The reaction Cl* + AlMe2* → AlMe2Cl (ligand's removal by a reducing agent's fragment; following AlMe2Cl → AlMe2* + Cl*; the grafted Al is bonded to three Rh of the surface) on clean rhodium (111) surface (periodic surface cell, 0.99 nm²) was studied in rev-vdW-DF2//r2SCAN+rVV10 (remark: not checked against measurements; its electronic state is in doubt; r2SCAN+rVV10's magnetism here may be an artefact), where its energy change of reaction, final state = separated products equals 2.20 eV, its reaction energy to the adsorbed products, before desorption equals 0.14 eV and its desorption energy of the gaseous product equals 2.06 eV.
Within r2SCAN+rVV10//rev-vdW-DF2, AlH(CH$_{3}$)$_{2}$(a) → AlH(CH$_{3}$)(a) + CH$_{3}$(a) on Al-terminated Al$_{3}$Ta(110) with 8.6 adsorbed CH$_{3}$O per nm² (cell cross-section 1.4 nm^2) (remark: this method puts whole depositions too far uphill; the surface itself rearranges; the layer rearranges into a higher form than its reference, and a lower one may exist; an adsorbed state may be short-lived; the layer rearranges into a lower form than its reference; the layer has a lower arrangement that the search missed) is found to have an energy of reaction with all species adsorbed separately of -0.10 eV.
*Mo(PF$_{3}$)$_{2}$ → *Mo(PF$_{3}$) + *PF$_{3}$ on the Si-terminated (110) facet of Mo$_{5}$Si$_{3}$ was studied in RPBE//rev-vdW-DF2 (remark: this method puts whole depositions too far uphill; a ligand is bound by another atom than usual), where its energy of reaction with all species adsorbed separately equals 0.58 eV.
The reaction PH3(g) → PH2* + H* (dissociative adsorption; PH2 goes to the In rest atom and H to the In adatom) at an adatom and the nearest rest atom (bare In and bare In) on clean In-adatom InN(0001)-(2×2) surface (periodic surface cell, 1.30 nm²) was studied in RPBE//r2SCAN+rVV10 (remark: not checked against measurements; its electronic state is in doubt), where its reaction energy from separated reactants to product equals -0.59 eV.
Within optB88-vdW//rev-vdW-DF2, the breakup of surface-bound SiH$_{2}$Br into an adsorbed SiHBr fragment and one hydrogen adatom on the scandium/silicon-terminated (010) face of ScSi (c the shortest axis, b the longest) (remark: not checked against measurements; a bond is so stretched that an adsorbate may be little more than its pieces) is found to have an energy of reaction with all species adsorbed separately of 0.71 eV.
Within r2SCAN+rVV10//rev-vdW-DF2, the surface reaction SiH$_{2}$Cl$_{2}$_ad → SiH$_{2}$Cl_ad + Cl_ad on Si-terminated WSi$_{2}$(112) (tetragonal phase) in the presence of 12.9 coadsorbed O per nm² (cell cross-section 1.24 nm^2) (remark: not checked against measurements; the surface itself rearranges; may include a further rebuilding of the surface) is found to have an energy of reaction with all species adsorbed separately of -0.34 eV.
Within RPBE//r2SCAN+rVV10, the etch step (*Si)(*SiH)2SiH + Br2(g) → (*SiH)2SiHBr + *SiBr (Br2 breaking the Si-Si back bond) on Si(110), with one H on each top Si atom (1.25 nm² cell) (remark: not checked against measurements) is found to have a product energy relative to the separated reactants of -0.65 eV.
Within rev-vdW-DF2, the elementary step AlH(CH$_{3}$)$_{2}$* → AlH(CH$_{3}$)* + CH$_{3}$* on Al$_{3}$Sc(111) (Al/Sc termination) precovered with 5.2 I per nm² (cell cross-section 1.16 nm^2) (remark: this method puts whole depositions too far uphill; an adsorbed state may be short-lived) is found to have an energy of reaction with all species adsorbed separately of -0.03 eV.
Within ωB97M-V//r2SCAN+rVV10, the ligand transfer Cl* + Hhfac → hfac* + HCl, which hands hfac to a top Ga atom (originally bonded to 3 N and 2 Cl) on GaN(0001) with 0.75 ML Cl (relative to top-layer Ga) (1.05 nm^2 surface supercell) (remark: not checked against measurements; other bonds change too; the polar slab has an unscreened field) is found to have an E$_{rxn}$, isolated reactants to isolated products of 0.28 eV and an energy change from the separated reactants to the products as adsorbed, desorption not included of 0.36 eV.
Within RPBE//rev-vdW-DF2, the surface reaction CH$_{2}$CNH_ads → CH$_{2}$CN_ads + H_ads on CoSi$_{2}$(110), Co/Si termination (remark: not checked against measurements) is found to have an energy of reaction with all species adsorbed separately of 0.62 eV.
The reaction La-O + HBr → La-Br + H-O of one molecule with one La-O bond in a-LaAlO$_{3}$ (at a representative 2.67 Å La–O bond, with the attacked La coordinated by 7 O, and the leaving O by 1 Al and 3 La at 100°, 102° and 103° to that bond) was studied in rev-vdW-DF2 on r2SCAN+rVV10 geometries (remark: the same calculation in r2SCAN+rVV10 missed its lab check on reaction energies; a learned potential made the glass; other bonds change too; the search is unsure in glasses with a metal; the molecule falls apart with no barrier; includes a lasting rearrangement of the glass), where its ΔE$_{r}$ with respect to the isolated gas molecule and the empty glass host (exothermic if < 0) equals 0.39 eV.
The reaction NH2* + H2O2 → OOH* + NH3 (surface group's replacement) on AlN(10$\bar{1}$0) surface with one NH$_{2}$ bonded to each topmost Al atom and one H to each topmost N atom (slab area 0.93 nm² per cell) was studied in HSE06-D3(BJ)//r2SCAN+rVV10 (remark: not checked against measurements; other bonds change too), where its E(separated products) − E(separated reactants) equals -0.70 eV and its net energy change for adsorption plus surface reaction, starting from separated reactants and excluding product desorption equals 0.03 eV.
The etch step F(g) → F (on its neighbour Si), with none of the surface's bonds parted (the first reaction of F• near the Ge-Si back bond of (*Ge)(*Si)GeF2; once the site has reacted with 1 F2) on Si$_{0.5}$Ge$_{0.5}$(100) 2×1 with a single F bonded to each dimer atom (near the site: one Si atom starts bonded to Si at 2.34, Si at 2.36, Si at 2.38, Ge at 2.40 Å, 1.22 nm² cell) was studied in HSE06-D3(BJ)//r2SCAN+rVV10 (remark: not checked against measurements; its electronic state is in doubt; one random arrangement of the alloy), where its reaction energy relative to the separated reactants equals -2.60 eV.
Within HSE06-D3(BJ)//r2SCAN+rVV10 with a ωB97M-V cluster correction, the reaction O-AlBr2* + NH3 → O-AlBr(NH2)* + HBr (co-reactant's ligand exchange; following O-H* + AlBr3 → O-AlBr2* + HBr; the grafted Al is bonded to one O and one OH of the surface) on α-cristobalite SiO2(101) with 4.9 single silanols per nm² (1.63 nm² cell) (remark: not checked against measurements; other bonds change too) is found to have an E(separated products) − E(separated reactants) of -0.66 eV.
Within rev-vdW-DF2, the reaction AlH2(iPr-amd)* → AlH2* + iPr-amd* on Al-terminated Ni2Al3(10-11) (iPr-amd: N,N'-diisopropylacetamidinate) (remark: this method puts whole depositions too far uphill) is found to have an energy of reaction with all species adsorbed separately of -0.41 eV.
Within optB88-vdW//rev-vdW-DF2, the reaction Si2H6* → SiH3SiH2* + H* on Co/Si-terminated CoSi(100) precovered with 1.9 (EtCp) per nm² (1.56 nm² cell) (remark: not checked against measurements; it may split as it lands) is found to have an energy of reaction with all species adsorbed separately of -0.28 eV.